Calculated properties

With r²SCAN+U, we obtain for V2P2O7 [C2/m] a calculated min. direct gap of 3.36 eV.